Calculated properties

Mo substituting for Ta in TaSi2 (P3212) (1 in 9) was studied in DFT-PBEsol, where its DOS within ~0.4 eV of EF equals 0.303 states/eV per atom. A (101̄1)-oriented surface of V₄Cr (R3̄m) (3.4 Å film) was studied in r2SCAN+rVV10, where its DOS within ~0.2 eV of EF equals 1.039 states/eV per atom. A Hᵢ⁰ center in Zr₃AlO (Cmcm) (30-atom cell) was studied in DFT-r2SCAN, where its DOS within ~0.4 eV of EF equals 0.523 states/eV per atom. Within DFT-r2SCAN, a neutral Mg vacancy (site 5 of 7) in Mg14GaSn (Amm2) (32-atom cell) is found to have a DOS within ~0.4 eV of EF of 0.356 states/eV per atom. A Bi_Sn center in SnS₂ (I4̄2d) (1 in 10) was studied in DFT-r2SCAN, where its computed maximum gap around the Fermi energy equals 1.325 eV and its computed gap between the highest occupied and lowest unoccupied levels equals 0.530 eV. In experiments on undoped SnS2 (P-3m1), the band gap is 2.17 eV. Within OFR2, MgNi₃F₈ (R3̄m) is found to have a largest atomic spin magnetic moment of 1.696 Bohr magnetons. An Al_Ga center in HgGa₂Po₄ (I4̄2m) (1 in 10) was studied in DFT-r2SCAN, where its cell parameter a equals 6.181 angstrom, its lattice parameter c equals 12.93 angstrom, its mean distance between the dopant and its 4 nearest neighbours equals 2.760 angstrom and its relative change in volume per atom equals 0.113 %. Within DFT-r2SCAN, InGa5As3Sb3 (Cm) is found to have a formation energy of -0.31 eV per atom. Ta (P6₃/mmc) was studied in rev-vdW-DF2, where its DOS within ~0.4 eV of EF equals 0.751 states/eV per atom. Within DFT-PBEsol, a (100)-oriented surface of V₅Ge (Cmmm) (10.3 Å film) is found to have an E_surf of 2.58 J m-2. Within DFT-HSE06, a (0001)-oriented surface of Ba₃IrC₃N₃ (P6₃/m) (11.4 Å film) is found to have a CBM depth below vacuum of 1.51 eV. Within r2SCAN+D3(BJ)-ATM, a (0001)-oriented surface of Mg₃YSc₃ (P6₃/m) (13.1 Å film) is found to have a work function φ of 3.75 eV. Within DFT-HSE06, a (112̄0)-oriented surface of ordered Cd₀.₇₅Hg₀.₂₅S₀.₅Se₀.₅ (R3m) (6.3 Å film) is found to have a CBM depth below vacuum of 3.99 eV. A V_Hg⁰ center (site 4 of 5) in CdHg₅Te₆ (P3m1) (36-atom cell) was studied in DFT-r2SCAN, where its mean radial displacement of the defect's first coordination shell (positive outward) equals -0.241 angstrom and its maximum host-atom displacement equals 0.288 angstrom. Within GAM, Fe₆CoNi (P4/mmm) (remark: doubtful: it includes the strain energy of another functional's geometry) is found to have an excess enthalpy over a mechanical mixture of Fm3̄m Fe₃Co and Fm3̄m Fe₃Ni of -2.833 meV per atom. Within optPBE-vdW, a V_Na⁰ center in NaIrS₂ (P3̄m1) (36-atom cell) is found to have a computed maximum gap around the Fermi energy of 1.118 eV and a computed gap between the highest occupied and lowest unoccupied levels of 0.000 eV. Within DFT-r2SCAN, a (001)-oriented surface of β-ZnMoO₄ (9.7 Å film) is found to have a CBM depth below vacuum of 4.94 eV. Within DFT-PBEsol, MgBeZn₂Te₄ (P3m1) is found to have a conduction-band effective mass of 0.13 mₑ. The (010) surface of YMoN3 (P21/m) (7.3 Å film) was studied in DFT-HSE06, where its computed smallest valence-to-conduction band gap at the same k-point equals 2.376 eV. A (100)-oriented surface of tetragonal MoB (7.8 Å film) was studied in DFT-PBEsol, where its E_surf equals 4.05 J m-2. Within DFT-PBEsol, a (100)-oriented film of KCuO₂ (about 9 Å thick, with Na for the outermost K) is found to have an IP of 4.53 eV. Within DFT-PBEsol, MgZn2HgTe4 (I-4) (remark: doubtful) is found to have a static dielectric constant ε0 of 12.7. ZnSn₄ (Ccce) was studied in WC (remark: doubtful: it includes the strain energy of another functional's geometry), where its formation energy equals 0.06 eV per atom. Within DFT-r2SCAN, Mg₆IrPd₂ (P3̄m1) is found to have a DOS within ~0.2 eV of EF of 0.338 states/eV per atom.